MoO2Cl2 adsorbed on a full inhibitor layer of octylphosphonic acid (bound by OctPO3H2 → PC8H18O3* + ½ H2; 5.0 per nm²), less one molecule per cell, on pristine TiN(100) (1.78 nm² cell) was studied in transition-state theory on r²SCAN+rVV10 (remark: not checked against measurements; its electronic state is in doubt; with estimated vibrations), where its Arrhenius activation energy of molecular desorption at 400 °C equals 0.69 eV, its log10 of the pre-exponential factor for molecular desorption in s⁻¹ at 400 °C equals 16.4, its log10 of the rate constant for non-dissociative desorption in s⁻¹ at 250 °C equals 9.7, its log10 of the rate constant for non-dissociative desorption in s⁻¹ at 400 °C equals 11.2 and its log10 of the rate constant for non-dissociative desorption in s⁻¹ at 550 °C equals 12.2.